Calculated properties

According to transition-state theory on rev-vdW-DF2//r2SCAN+rVV10, the reaction GeCl2(g) + Cl* → GeCl3* (insertion in a surface bond) at a surface Si atom on Cl-covered Si(110) (1.25 nm² cell) (remark: not checked against measurements; includes the strain of a crowded layer) has a common logarithm of the rate constant in s⁻¹ for the adsorbed reactant to cross the barrier at 800 °C of 2.8 and a common logarithm of the rate constant in s⁻¹ for the adsorbed reactant to cross the barrier at 1000 °C of 4.2.
According to HSE, an O atom (bonded to 2 Si at 1.61 to 1.68 Å with an angle of 132°; 1.6 Å from the defect's centre; 0.1 Å into the Si from the Si/SiO2 interface at the channel's lower face) at a Si dangling bond (backed by two Si and one O) (charge +1; 0.9 Å into the Si from the Si/SiO2 interface at the channel's lower face) in a stack of La-doped HfO2/SiO2 on Si(001) (remark: one small model of the interface) has a ground-state IAO charge of O of -0.85 e.
At the rev-vdW-DF2 level, cyclo[CCCHCHCH]* on Al-terminated RuAl(100) shows a d_min(C–Al), adsorbate C to surface Al of 1.98 angstrom, a longest carbon-carbon bond length in the adsorbate of 1.46 angstrom and a C–H bond distance in the adsorbate of 1.09 angstrom.
At the r2SCAN+rVV10 level, one V atom on free-standing monolayer 1H-MoS2 with a 21.8° tilt boundary of pentagons and heptagons, with Mo-Mo bonds (at the transition state for passing through) shows a distance from the sheet's mid-plane of 0.34 angstrom, a V Bader charge of 1.10 e, a m_Hirshfeld(V) of 0.16 Bohr magnetons, a total magnetisation of 1 Bohr magnetons, a distance of closest approach between V and S atoms of 2.40 angstrom and a distance of closest approach between V and Mo atoms of 2.40 angstrom.
According to r2SCAN+rVV10 on r2SCAN geometries, one Rh interstitial in FSG (SiOF) with 7% F (q = +1, mean over supercells) (remark: not checked against measurements; the glass is a bond-switching model) has an Em for migration 10 Å away from the lowest-energy site of 0.59 eV.
According to r²SCAN, an extra Li atom in organosilicate glass (SiCOH) with one methyl group to each Si (defect charge +1, energetically preferred site of each cell, arithmetic mean over cells) (remark: the glass is a bond-switching model) has a Li Bader charge of 0.92 e and a total magnetisation of 0 Bohr magnetons.
According to optB88-vdW//r2SCAN+rVV10, the reaction Ru(EtCp)* + H2 → RuH(EtCp)* + H* (with that H on an atom that held the fragment) on methylated amorphous SiO2 (a model of SiOCH), with 2.8 Si-CH3 and 1.4 OH per nm², carrying the product of O-H* + Ru(EtCp)(dmpd) → O-Ru(EtCp)* + Hdmpd (cell footprint 1.45 nm²) (remark: not checked against measurements; one patch of a glass that a learned potential made; the precursor's own reaction is doubtful; the slab may have a lower form) has an activation energy from the adsorbed state of 0.99 eV, an apparent activation energy relative to the separated reactants of 0.61 eV and a reaction energy before product desorption, relative to the separated reactants of 0.54 eV.
According to PBE0-D3(BJ)//ωB97X-D3(BJ), dissociative ionization of gas-phase WOI2 by electron impact to give WI2⁺ + O + 2e⁻ (remark: not checked against measurements) has a thermodynamic threshold energy at 0 K of 15.14 eV.